DFT results

According to r2SCAN (VASP, four layers), oxygen on the (111) face of palladium subjected to +2% strain has an adsorption energy E_ads of O at 1/4 monolayer of -1.70 eV and a wavenumber of the perpendicular mode of adsorbed O at 1/4 ML of 454 cm-1.
According to r2SCAN (VASP, on a learned potential's structure, grain ang: 15, mesh ang: 32, relaxed ang: 10), the P-doped Ir Σ11(113) grain boundary (substitution at the loose site) has a segregation energy per defect of -1.70 eV and a boundary energy γ of -1.62 J m⁻².
At the LDA (SIESTA, on a learned potential's structure, single-ζ) level, a Σ13(320) grain boundary in molybdenum with oxygen segregated to interstitial site 1 shows a specific grain boundary resistance of 0.762 fΩ m².
At the LDA (CP2K, on a learned potential's structure) level, a Σ17(410) boundary in Mo with C inserted in cavity 1 and S substituted for the small-volume Mo atom shows a specific grain boundary resistance of 1.001 fΩ m².